Simulation summary

reaction Al(Cp)* → Al* + (Cp)* on Al-terminated θ-CuAl2(001) | RPBE//rev-vdW-DF2 (remark: no saddle was found on the path) | peak energy of the proposed reaction pathway with respect to the adsorbed reactant: 0.98 eV | barrier along the proposed path, relative to the gas-phase reactant: 0.13 eV
dissociation of H from adsorbed AlH2(N(CH3)3), leaving AlH(N(CH3)3)* with H* also adsorbed, at Mo(110) | optB88-vdW//rev-vdW-DF2 (remark: the same calculation in rev-vdW-DF2 missed its lab check; no saddle, as the path falls straight to the products; further bonds break past the saddle) | peak energy of the proposed reaction pathway with respect to the adsorbed reactant: 0.06 eV
Al(CH3CH(CH2)CH3)I2(ad) dissociation to AlI2(ad) + CH3CH(CH2)CH3(ad) over Al3Ta(110) (Al termination) | rev-vdW-DF2 (remark: this method missed its lab check; no saddle was found on the path; the top lies below the separated reactants or products) | peak energy of the proposed reaction pathway with respect to the adsorbed reactant: 0.29 eV | barrier along the proposed path, relative to the gas-phase reactant: -2.04 eV
surface reaction Ir(CH3C(CH2)CH3)(CO)3(ads) → Ir(CO)3(ads) + CH3C(CH2)CH3(ads) on IrAl(110) with mixed Al/Ir termination | RPBE//rev-vdW-DF2 (remark: no saddle, and the path may rise further; the top lies below the separated reactants or products) | peak energy of the proposed reaction pathway with respect to the adsorbed reactant: -0.16 eV
transfer of one CH3CH(CH2)CH3 group from adsorbed Al(CH3CH(CH2)CH3)2Cl to the Al-terminated γ-TiAl(110) surface (leaving adsorbed Al(CH3CH(CH2)CH3)Cl) | r²SCAN+rVV10//rev-vdW-DF2 (remark: the same calculation in rev-vdW-DF2 missed its lab check; no saddle, as the path falls straight to the products; the slab's lower magnetic state isn't used; the top lies below the separated reactants or products) | peak energy of the proposed reaction pathway with respect to the adsorbed reactant: -0.03 eV | barrier along the proposed path, relative to the gas-phase reactant: -1.70 eV
the reaction SiCH2CHCH2* → CH2CHCH2* + Si* on Si-terminated MnP-type RhSi(011) (axes b < a < c) | r²SCAN+rVV10//rev-vdW-DF2 (remark: the same calculation in rev-vdW-DF2 missed its lab check; no saddle was found on the path) | peak energy of the proposed reaction pathway with respect to the adsorbed reactant: 0.35 eV
the reaction POF3* → PF2O* + F* on Rh(111) | RPBE//rev-vdW-DF2 (remark: no saddle, as the path falls straight to the products; the reactant is unbound in this method, so this means little) | peak energy of the proposed reaction pathway with respect to the adsorbed reactant: 0.15 eV
reaction Ru(CH3C(O)CHC(CH2)O)(acac)(CO)2* → Ru(acac)(CO)2* + CH3C(O)CHC(CH2)O* on Ru(0001) precovered with 15.7 Si per nm², 1.59 nm² cell, acac: acetylacetonate | rev-vdW-DF2 (remark: this method missed its lab check on clean surfaces' barriers; an adsorbed state may be short-lived; the search may have missed a lower arrangement of the layer; the barrier may be far too high, as the top wasn't joined to the reactant; no saddle, as the path falls straight to the products; further bonds break past the saddle) | peak energy of the proposed reaction pathway with respect to the adsorbed reactant: 0.49 eV
cyclo[C(CH2CH3)(SiH3)CHCHCHCH]* + * → cyclo[C(CH2CH3)(SiH2)CHCHCHCH]* + H* on NiSi(111) (Ni/Si-terminated) | r²SCAN+rVV10//rev-vdW-DF2 (remark: the same calculation in rev-vdW-DF2 missed its lab check; no saddle, as the path falls straight to the products) | peak energy of the proposed reaction pathway with respect to the adsorbed reactant: 0.13 eV | barrier along the proposed path, relative to the gas-phase reactant: -1.94 eV
the reaction Si3H8* → SiH3SiHSiH3* + H* on Si-terminated IrSi(011) (axes b < a < c) | optB88-vdW//rev-vdW-DF2 (remark: the same calculation in rev-vdW-DF2 missed its lab check; it probably has a faster way to split; no saddle was found on the path; the top lies below the separated reactants or products) | peak energy of the proposed reaction pathway with respect to the adsorbed reactant: -0.01 eV | barrier along the proposed path, relative to the gas-phase reactant: -0.64 eV
the reaction CO* → C* + O* on Al/Sc-terminated Al3Sc(111) | optB88-vdW//rev-vdW-DF2 (remark: the same calculation in rev-vdW-DF2 missed its lab check; no saddle, as the path falls straight to the products) | peak energy of the proposed reaction pathway with respect to the adsorbed reactant: 0.38 eV | barrier along the proposed path, relative to the gas-phase reactant: -0.79 eV
reaction Mo(N(CH3)2)3N* → Mo(N(CH3)2)3* + N* on Mo/N-terminated β-Mo2N(001) | RPBE//rev-vdW-DF2 (remark: no saddle, as the path falls straight to the products) | peak energy of the proposed reaction pathway with respect to the adsorbed reactant: 0.99 eV
the reaction Al(CH3)Br* → AlBr* + CH3* on W(110) | r²SCAN+rVV10//rev-vdW-DF2 (remark: the same calculation in rev-vdW-DF2 missed its lab check; a bond is so stretched that an adsorbate may be little more than its pieces; the barrier may be far too high, as the path may not begin at the reactant's lowest pose; no saddle, as the path falls straight to the products) | peak energy of the proposed reaction pathway with respect to the adsorbed reactant: 0.44 eV
the reaction Co(CH3C(O)CHC(CH2)O)(acac)2* → Co(acac)2* + CH3C(O)CHC(CH2)O* on Al/Co-terminated CoAl(110), acac: acetylacetonate | optB88-vdW//rev-vdW-DF2 (remark: the same calculation in rev-vdW-DF2 missed its lab check; close to its periodic image, so may depend on the cell's size; no saddle was found on the path) | peak energy of the proposed reaction pathway with respect to the adsorbed reactant: 0.20 eV
reaction MoH2(cyclo[CCHCHCHCH])(Cp)* → MoH2(Cp)* + cyclo[CCHCHCHCH]* on Si-terminated tetragonal MoSi2(112) | optB88-vdW//rev-vdW-DF2 (remark: the same calculation in rev-vdW-DF2 missed its lab check; the barrier may be far too high, as the path may not begin at the reactant's lowest pose; an earlier saddle may be higher; no saddle, and the path may rise further) | peak energy of the proposed reaction pathway with respect to the adsorbed reactant: 1.11 eV
splitting of surface-bound PF into adsorbed fluorine and phosphorus atoms on Al-terminated RuAl(100) | r²SCAN+rVV10//rev-vdW-DF2 (remark: the same calculation in rev-vdW-DF2 missed its lab check; no saddle, as the path falls straight to the products) | peak energy of the proposed reaction pathway with respect to the adsorbed reactant: 0.03 eV